Simulation summary

1. RbCrS2O8 (space group P-3, No. 147): DFT-r2SCAN (remark: doubtful) hole conductivity effective mass (directional harmonic mean) 7.821 m_0
2. CsHg2GaTe4 (space group I222, No. 23), lattice parameters set to CsHg2InTe4 values: DFT-r2SCAN incompressibility 9 GPa
3. RbCaSbBr6 (space group P312, No. 149): PET-MAD-S 1.6 (machine-learned potential) C44 5.83 GPa, polycrystalline Poisson's ratio ν (Hill average) 0.325, polycrystalline longitudinal sound velocity 2.209 km s⁻¹, speed of sound (shear waves, polycrystal) 1.124 km s⁻¹, θD^el 110.0 K
4. Nb3Ni2 (space group P6_3/mmc, No. 194): DFT-r2SCAN cell length a 3.803 Å, unit cell dimension c 13.14 Å, mass density 7.992 g/cm³, mean nearest-neighbour (NN) spacing 2.485 Å, minimum first-shell coordination distance d_min of Ni 2.456 Å, maximum first-shell Ni–neighbour separation r_max 2.515 Å
5. SrTaSb2 (space group R-3m, No. 166): DFT-HSE06 calculated energy band gap 0.00 eV
6. Mn6B2Si (space group Immm, No. 71), -2.4% (100) biaxial strain: DFT-r2SCAN maximum first-shell Mn–neighbour separation r_max 2.671 Å, strain along the (100) plane normal 1.982 %
7. K2CAs2 (space group C2/m, No. 12): optB88-vdW (remark: without LO-TO splitting) highest phonon wavenumber at q = 0 (without LO–TO splitting) 1056 cm-1
8. Ag2CeN2 (space group P-3m1, No. 164), +1.2% (0001) biaxial strain: DFT-HSE06 (remark: doubtful) calculated energy band gap 0.66 eV
9. AlGa3P2As2 (space group Cm): SevenNet-0 (machine-learned potential) mean atomic volume 22.1 Å3/atom
10. YFe3Ni2 (space group P6/mmm, No. 191): PET-OMat-S (machine-learned potential) incompressibility 99 GPa
11. CuFe3PtNi (space group Pm, No. 6): MACE-MPA-0 (machine-learned potential) ΔEf 0.00 eV atom⁻¹
12. Rb2CaPbBr6 (space group Fm-3m), on the lattice of Cs2CaPbBr6: vdW-DF-cx hole conductivity effective mass (directional harmonic mean) 1.206 m_0
13. Ag5Si (space group C2/m, No. 12): DFT-r2SCAN DOS near EF (about ±0.2 eV) 0.237 states/eV per atom
14. cadmium tin diarsenide (CdSnAs2) (space group Pmn2_1, No. 31): DFT-HSE06 DOS near EF (about ±0.4 eV) 0.030 states/eV per atom
15. MoIrAu (space group P2_1/m, No. 11): TM ΔEf 0.04 eV atom⁻¹
16. Al2TiO5 (space group Pnnm): DFT-PBEsol (remark: doubtful) hole conductivity effective mass (directional harmonic mean) 3.899 m_0
17. Zn2Si2P3Bi (space group C2, No. 5): PET-OMat-S (machine-learned potential) (remark: without LO-TO splitting) highest phonon wavenumber at q = 0 (without LO–TO splitting) 445 cm-1
18. CsScMnI6 (space group P312), +1.5% biaxial strain in the (0001) plane: DFT-PBEsol largest on-site spin moment 4.319 Bohr magnetons, E_MAE (easy axis > 0) 0.009 meV per atom, uniaxial magnetocrystalline anisotropy constant Ku (positive for easy axis) 0.030 MJ/m³, μ_orb of the most magnetic element 0.029 Bohr magnetons, total energy per atom referenced to zero strain 1.205 meV per atom, mean biaxial stress (tension positive) 0.295 GPa
19. V4N (space group Pm-3m, No. 221), -0.5% (110) biaxial strain: MACE-MPA-0 (machine-learned potential) total energy per atom referenced to zero strain 0.289 meV per atom, mean biaxial stress (tension positive) -0.758 GPa
20. U3Ru2NiAl3 (space group P-62m, No. 189): DFT-PBEsol mean atomic volume 17.3 Å3/atom
21. dicesium plutonium hexachloride (Cs2PuCl6) (space group P-3m1, No. 164): DFT-r2SCAN largest on-site spin moment 3.850 Bohr magnetons
22. Fe5RhNi2 (space group I4/mmm): MACE-MPA-0 (machine-learned potential) softest optical mode frequency at q = 0 (negative if unstable) 93.25 cm-1
23. TiMn2Fe5 (space group I4/mmm), +3% biaxial strain in the (001) plane: DFT-r2SCAN (remark: doubtful) magnetic moment 2.41 μ_B/atom
24. CaCu5As4 (space group P-3m1): DFT-r2SCAN mass density 6.292 g/cm³, mean nearest-neighbour (NN) spacing 2.496 Å, cell length a 4.128 Å, unit cell dimension c 11.76 Å, mean radius of the first coordination shell around the copper site 2.491 Å
25. La3RhCd3Sn2 (space group P-62m, No. 189): PET-MAD-S 1.6 (machine-learned potential) G_VRH 27.39 GPa, Young's modulus (Voigt–Reuss–Hill average) 70.75 GPa, C11 86.77 GPa, C12 36.68 GPa, C13 44.49 GPa, C33 84.54 GPa
26. TiFeRhGe (space group F-43m, No. 216): mBEEF ΔEf -0.69 eV atom⁻¹
27. MnCo2PdNi4 (space group Pmmm, No. 47): DFT-PBEsol magnetic moment 1.13 μ_B/atom
28. WFe2Pt (space group I-4m2, No. 119): DFT-PBEsol magnetic moment 0.74 μ_B/atom
29. LaYCu2O4 (space group P-3m1, No. 164): DFT-PBEsol G_VRH 28.66 GPa, Young's modulus (Voigt–Reuss–Hill average) 79.52 GPa, C11 169.8 GPa, C12 73.11 GPa, C13 87.65 GPa
30. Au6Cu2Zn (space group Fmmm, No. 69): DFT-PBEsol (remark: without LO-TO splitting) highest phonon wavenumber at q = 0 (without LO–TO splitting) 194 cm-1
31. gamma-titanium monoaluminide, [001] axis strained by +1%, remaining dimensions unchanged: DFT-r2SCAN DOS near EF (about ±0.2 eV) 0.795 states/eV per atom, mean carrier speed at the Fermi energy 4.090 10⁵ m/s, total energy per atom referenced to zero strain 1.027 meV per atom, tension-positive uniaxial stress 1.899 GPa
32. Cu2HfP2 (space group P-3m1), -0.5% biaxial strain in the (0001) plane: DFT-PBEsol mean atomic volume 14.8 Å3/atom